DFT results

Crystal, Case, Theory, Remark, Activation barrier relative to the adsorbed reactants [eV], Energy of the transition state with respect to the infinitely separated reactants [eV], Activation energy of the reverse reaction [eV]
α-cristobalite SiO2(101) at 4.9 NH2/nm², "etch step (*O)2SiF2 + H2O(g) → (*O)SiF2(OH) + *OH (H2O breaking the Si-O back bond; once the site has reacted with 1 HF), 1.63 nm² cell", r2SCAN+rVV10, "this method missed its lab check on barriers; the surface is metastable, as it has a lower form", 1.29, 0.79, 0.77